First-principles data

* Mg2In6Sn [P-1]: r2SCAN interband contribution to ε2 at 0.5 eV 184, interband contribution to ε2 at 0.75 eV 113, interband contribution to ε2 at 1 eV 78, interband contribution to ε2 at 1.25 eV 56, interband contribution to ε2 at 1.5 eV 43, interband contribution to ε2 at 2 eV 20
* La2Ir4GaP3 [P-4m2]: r2SCAN interband contribution to ε2 at 0.5 eV 35, interband contribution to ε2 at 0.75 eV 26, interband contribution to ε2 at 1 eV 21, interband contribution to ε2 at 1.25 eV 20, interband contribution to ε2 at 1.5 eV 20, interband contribution to ε2 at 2 eV 15
* LaRu [P63/mmc]: r2SCAN interband contribution to ε2 at 0.5 eV 14, interband contribution to ε2 at 0.75 eV 11, interband contribution to ε2 at 1 eV 11, interband contribution to ε2 at 1.25 eV 14, interband contribution to ε2 at 1.5 eV 25, interband contribution to ε2 at 2 eV 21
* SrScAu [P4/nmm]: r2SCAN interband contribution to ε2 at 0.5 eV 42, interband contribution to ε2 at 0.75 eV 22, interband contribution to ε2 at 1 eV 19, interband contribution to ε2 at 1.25 eV 14, interband contribution to ε2 at 1.5 eV 18, interband contribution to ε2 at 2 eV 14
* CaMg2Pd2 [I4/mmm]: r2SCAN interband contribution to ε2 at 3 eV 6.3, interband contribution to ε2 at 5 eV 3.1
* TaNiP [P21/m]: r2SCAN interband contribution to ε2 at 3 eV 17, interband contribution to ε2 at 5 eV 9.8
* Y3Ni3In [Cmcm]: r2SCAN interband contribution to ε2 at 0.5 eV 88, interband contribution to ε2 at 0.75 eV 51, interband contribution to ε2 at 1 eV 35, interband contribution to ε2 at 1.25 eV 26, interband contribution to ε2 at 1.5 eV 21, interband contribution to ε2 at 2 eV 18
* BiScSe [P4/nmm]: r2SCAN+rVV10 interband contribution to ε2 at 3 eV 6.8, interband contribution to ε2 at 5 eV 7.4
* LaAuZnAl2 [I-4m2]: r2SCAN interband contribution to ε2 at 0.5 eV 48, interband contribution to ε2 at 0.75 eV 26, interband contribution to ε2 at 1 eV 21, interband contribution to ε2 at 1.25 eV 21, interband contribution to ε2 at 1.5 eV 16, interband contribution to ε2 at 2 eV 21
* LaRhSb [P63/mmc]: r2SCAN+rVV10 interband contribution to ε2 at 0.5 eV 40, interband contribution to ε2 at 0.75 eV 34, interband contribution to ε2 at 1 eV 22, interband contribution to ε2 at 1.25 eV 15, interband contribution to ε2 at 1.5 eV 14, interband contribution to ε2 at 2 eV 11
* SrPd2P2 [I4/mmm]: r2SCAN interband contribution to ε2 at 0.5 eV 12, interband contribution to ε2 at 0.75 eV 9.2, interband contribution to ε2 at 1 eV 11, interband contribution to ε2 at 1.25 eV 13, interband contribution to ε2 at 1.5 eV 11, interband contribution to ε2 at 2 eV 13
* Y8Ge3Se4S [R-3m]: r2SCAN interband contribution to ε2 at 3 eV 7.7, interband contribution to ε2 at 5 eV 6.8
* Cu7Zn [Fm-3m]: r2SCAN interband contribution to ε2 at 3 eV 6.5, interband contribution to ε2 at 5 eV 6.9
* HfNbZn [Amm2]: r2SCAN interband contribution to ε2 at 3 eV 18, interband contribution to ε2 at 5 eV 8.3
* BaCaNi3Ge2 [Pmma]: r2SCAN interband contribution to ε2 at 3 eV 6.9, interband contribution to ε2 at 5 eV 5.9
* Mg4Pd2CuAg [R-3m]: r2SCAN interband contribution to ε2 at 3 eV 6.2, interband contribution to ε2 at 5 eV 3.6